1. wurtzite-structure Al0.75Sc0.25N with 16.7% of its cation sites occupied by Y, (0001) film at +1% biaxial strain, one quasi-random Al28Sc12Y8N48 cell, uniform polarization reversal through the layered hexagonal structure: r²SCAN+rVV10 (remark: not checked against measurements) activation barrier for ferroelectric switching 184.8 meV per formula unit, energy of the polarization-reversed state with respect to the starting state, for a fixed dopant arrangement -0.7 meV per formula unit
2. noncentrosymmetric orthorhombic Pca2₁ polymorph of ZrO2, (001) film at 0% biaxial strain, lowest unconstrained path found for polarization reversal in 32 formula units: DFT-r2SCAN (remark: not checked against measurements) activation barrier for ferroelectric switching 34.6 meV per formula unit
3. polar orthorhombic (Pca2_1) ZrO2, Y on 6.25% of cation sites, Ce on 3.12% of cation sites, compensating O vacancies on 1.56% of O sites, stress-free, one quasi-random Zr29Y2CeO63 cell, lowest unconstrained path found for polarization reversal in 32 formula units: DFT-r2SCAN (remark: not checked against measurements) activation barrier for ferroelectric switching 26.7 meV per formula unit
4. wurtzite GaN doped with Ge (6.25% of cation sites), charge-compensated by cation vacancies (2.08% of cation sites), stress-free, one quasi-random Ga44Ge3N48 cell, uniform polarization reversal through the layered hexagonal structure: DFT-r2SCAN (remark: not checked against measurements) activation barrier for ferroelectric switching 457.2 meV per formula unit, energy of the polarization-reversed state with respect to the starting state, for a fixed dopant arrangement -0.1 meV per formula unit, spontaneous polarization Ps (half the switched charge along c) 134.1 μC/cm²
5. yttrium-doped ZrO2 in the polar Pca2_1 phase, Y on 6.25% of cation sites with compensating V_O on 1.56% of O sites, (111) film at -2% biaxial strain, one quasi-random Zr30Y2O63 cell, uniform polarization reversal with oxygen crossing the cation planes, through Pbcm: HSE06 on r²SCAN+rVV10 geometries (remark: not checked against measurements) activation barrier for ferroelectric switching 152.6 meV per formula unit
6. wurtzite AlN with Sc on 20.8% of the cation sites, stress-free, one quasi-random Al38Sc10N48 cell, lowest unconstrained path found for polarization reversal in 48 formula units: r²SCAN+rVV10 (remark: not checked against measurements) activation barrier for ferroelectric switching 79.3 meV per formula unit
7. polar orthorhombic (Pca21) HfO2 with Ce on 12.5% of the cation sites, with the dopants clustered on neighbouring sites, stress-free, Hf28Ce4O64 cell, uniform polarization reversal through the tetragonal structure: DFT-r2SCAN (remark: not checked against measurements) activation barrier for ferroelectric switching 59.4 meV per formula unit, energy of the polarization-reversed state with respect to the starting state, for a fixed dopant arrangement 0.0 meV per formula unit, spontaneous polarization Ps (half the switched charge along c) 46.3 μC/cm²
8. Be/O co-substituted wurtzite GaN (4.17% of cation sites Be, 4.17% of anion sites O), stress-free, one quasi-random Ga46Be2N46O2 cell, uniform polarization reversal through the layered hexagonal structure: DFT-r2SCAN (remark: not checked against measurements) activation barrier for ferroelectric switching 469.6 meV per formula unit, energy of the polarization-reversed state with respect to the starting state, for a fixed dopant arrangement 0.9 meV per formula unit, spontaneous polarization Ps (half the switched charge along c) 132.8 μC/cm²